Formula & Case & Method & Remark & Result \\
\hline
an O vacancy in amorphous Ga-Zn oxide (Ga:Zn = 2:1) & - & HSE06 (relaxed in HSE06) & a learned potential made the glass; probably too shallow; leaves out levels buried in the valence band & standard deviation over sites of the occupied Kohn-Sham defect level, charge 0 0.35 eV \\
amorphous Ta₂O₅ surface bearing 4.7 OH groups per nm² & reaction MoF6 → MoF5* + F* (with one of the surface's O pulled off it and onto the Mo in the product's settled form), lateral cell area: 1.27 nm² & rev-vdW-DF2//r²SCAN+rVV10 & r2SCAN+rVV10 missed its lab check on barriers; includes a surface proton's move; one patch of a glass that a learned potential made; the slab has a lower form & E_a from the adsorbed state 0.61 eV \\
amorphous SiO₂ surface bearing 4.1 OH groups per nm² & reaction O-H* + Ru(PhEt)(Et-chd) → O-Ru(PhEt)(Et-chd·H)* (Ru(PhEt)(Et-chd) = (1-ethyl-1,4-cyclohexadiene)(ethylbenzene)ruthenium) at a full inhibitor layer of (dimethylamino)trimethylsilane (bound by SiMe3(NMe2) + H* → SiC3H9* + C2H7N; 2.8 per nm²), lateral cell area: 1.45 nm² & r²SCAN+rVV10 & not checked against measurements; a spectator ligand has slipped on or left its metal; one patch of a glass that a learned potential made; the slab has a lower form & ΔE_rxn (separated reactants → adsorbed products) 2.08 eV \\
amorphous Ga2O3 & O atom (bonded to 3 Ga at 1.86 to 1.98 Å), defect-free, quenched sample 4 & HSE06 on r²SCAN geometries & such values missed their lab check; a learned potential made the glass & ¹⁷O quadrupole coupling C_Q (eQV_zz/h) 4.04 MHz \\